* Sr2PdZnAl6 (R-3), Si substituting for Al, 1 in 24: HSE06 hybrid DFT (remark: doubtful: it includes the strain energy of another functional's geometry) substitution energy 0.52 eV
* YPtAl (Pnma): DFT (PBEsol) volume per atom 19.2 A^3/atom
* Ta$_2$Nb$_5$ (R$\bar{3}$m), (0001)-oriented surface, 6.6 Å thick film: HSE06 hybrid DFT (remark: doubtful: it includes the strain energy of another functional's geometry) surface formation energy 2.93 J/m^2
* Sc$_2$Zr$_3$N$_4$ (P$\bar{3}$m1), (10$\bar{1}$0)-oriented surface, 11.1 Å thick film: DFT-LDA work function 3.68 eV
* Hg5SSeTe3 (Cm, No. 8), Bi incorporated on the Te sublattice (site 3 of 3), 1/9 substitution: PET-OMat-S (machine-learned potential) substitution energy 1.06 eV
* Ag$_7$Cu (P4/mmm): PET-OMAD-S (machine-learned potential) B$_0$ 117 GPa
* Ba2AuSi (R3m), (11-20) surface, 4.4 Å film: DFT (PBEsol) surface formation energy 0.57 J/m^2
* Ca$_3$Cu$_2$O$_5$ (Immm), (010)-oriented surface, 5.7 Å thick film: WC (remark: doubtful: the gap is so narrow that the bands may be crossed or inverted) calculated bandgap 0.07 eV
* Zr2Pt2AlBi(110) (I-42d, tetragonal), 6.7 Å slab: HISS+SOC calculated bandgap 0.00 eV
* Sc$_2$In$_3$GaN$_6$ (Cm), O$_{\mathrm{N}}$ defect (site 6 of 6), 1 out of 24: HSE06 hybrid DFT calculated largest E$_g$ near the Fermi energy 1.998 eV, calculated ε(lowest unoccupied) − ε(highest occupied) 0.000 eV
* η-trimanganese dinitride, (110)-oriented surface, 5.9 Å thick film: HSE06 hybrid DFT (remark: not the ground state) net magnetization 2.53 μB per atom
* Sc2MnPt9 (P4/mmm), neutral N interstitial, 24-atom cell: PBEsol+DMFT max. long-lived d moment (PM state) 3.919 Bohr magnetons, max. instantaneous d moment 4.013 Bohr magnetons